Computed values

C (Fd-3m, No. 227), vacancy-H pair (V_C–H_i), net spin 2 μB at charge -1 and 1 μB at charge -2 / DD-r²SCAN (remark: such values missed their lab check) / emission width at 0 K (electron capture at charge -1): 0.26 eV / emission width at 0 K (hole capture at charge -2): 0.26 eV
cassiterite (SnO2), substitutional Au impurity at the Sn site (Au_Sn), net spin 1 μB at charge 0 and 2 μB at charge -1 / DD-r²SCAN (remark: the spin is unsure; such values missed their lab check) / emission width at 0 K (hole capture at charge -1): 0.50 eV
GaN, As-vacancy pair (As_N–V_N), net spin 0 μB at charge +3 and 1 μB at charge +2, in a metastable form at charge +2 / DD-r²SCAN (remark: one charge is never the lowest (negative U); such values missed their lab check) / emission width at 0 K (electron capture at charge +3): 0.39 eV
cubic Y2O3 (Ia-3, No. 206), substitutional Cu impurity at the Y site (Cu_Y), on the Y site with 6 O neighbours at a mean 2.28 Å, net spin 2 μB at charge 0 and 1 μB at charge -1, in a metastable form at charge 0 / r²SCAN (remark: such values missed their lab check) / emission width at 0 K (electron capture at charge 0): 0.42 eV
α-quartz SiO2 (P3_221, No. 154), C-Li pair (C_O–Li_i), net spin 1 μB at charge 0 and 0 μB at charge -1 / r²SCAN (remark: such values missed their lab check) / emission width at 0 K (electron capture at charge 0): 0.66 eV / emission width at 0 K (hole capture at charge -1): 0.65 eV
zinc-blende SiGe, B-vacancy pair (B_Si–V_Si), an ordered alloy, net spin 2 μB at charge -1 and 1 μB at charge -2 / HSE06 (remark: the spin is unsure; the pair isn't bound at some charges; such values missed their lab check) / emission width at 0 K (electron capture at charge -1): 0.05 eV / emission width at 0 K (hole capture at charge -2): 0.11 eV
diamond cubic Si (Fd-3m), Au on Si's site next to interstitial Mn, net spin 3 μB at charge +1 and 4 μB at charge 0 / r²SCAN (remark: may be a broken-symmetry spin state; such values missed their lab check) / emission width at 0 K (electron capture at charge +1): 0.05 eV / emission width at 0 K (hole capture at charge 0): 0.09 eV
tetragonal SrTiO3 (I4/mcm), Pd on Ti's site, net spin 0 μB at charge 0 and 1 μB at charge -1 / DD-r²SCAN (remark: depends on the cell's size; may include a distortion of the host itself; such values missed their lab check) / emission width at 0 K (hole capture at charge -1): 0.57 eV
zinc-blende GaP (F-43m), Ag on Ga's site, net spin 2 μB at charge 0 and 1 μB at charge -1 / r²SCAN (remark: the spin is unsure; such values missed their lab check) / emission width at 0 K (electron capture at charge 0): 0.11 eV / emission width at 0 K (hole capture at charge -1): 0.11 eV
β-Si3N4 (P6_3/m, No. 176), vacancy-H pair (V_Si–H_i), net spin 1 μB at charge -2 and 0 μB at charge -3 / r²SCAN (remark: one charge is never the lowest (negative U); such values missed their lab check) / emission width at 0 K (electron capture at charge -2): 0.56 eV / emission width at 0 K (hole capture at charge -3): 0.45 eV
AlN, Zn-vacancy pair (Zn_Al–V_Al), net spin 2 μB at charge 0 and 3 μB at charge -1 / HISS (remark: the spin is unsure; may be a broken-symmetry spin state; such values missed their lab check) / emission width at 0 K (hole capture at charge -1): 0.58 eV
monoclinic Ga2O3, substitutional Co impurity at the Ga site (Co_Ga), on the Ga site with 6 O neighbours at a mean 2.00 Å, net spin 1 μB at charge +1 and 0 μB at charge 0 / HISS (remark: the spin is unsure; such values missed their lab check) / emission width at 0 K (electron capture at charge +1): 0.53 eV
MgO (Fm-3m), Ni on Mg's site, net spin 1 μB at charge +1 and 2 μB at charge 0 / DD-r²SCAN (remark: such values missed their lab check) / emission width at 0 K (electron capture at charge +1): 0.84 eV
rutile (TiO2), substitutional Au impurity at the Ti site (Au_Ti), net spin 1 μB at charge 0 and 0 μB at charge -1, in a metastable form at charge 0 and -1 / DD-r²SCAN (remark: one charge is never the lowest (negative U); depends on the cell's size; a lower state was found; such values missed their lab check) / emission width at 0 K (electron capture at charge 0): 0.51 eV
ZnO, F-vacancy pair (F_O–V_Zn), net spin 1 μB at charge 0 and 0 μB at charge -1 / r²SCAN (remark: such values missed their lab check) / emission width at 0 K (electron capture at charge 0): 0.31 eV
bixbyite In2O3 (Ia-3, No. 206), N-H pair (N_O–H_i), net spin 1 μB at charge +1 and 0 μB at charge 0, in a metastable form at charge +1 / HISS (remark: one charge is never the lowest (negative U); such values missed their lab check) / emission width at 0 K (electron capture at charge +1): 0.52 eV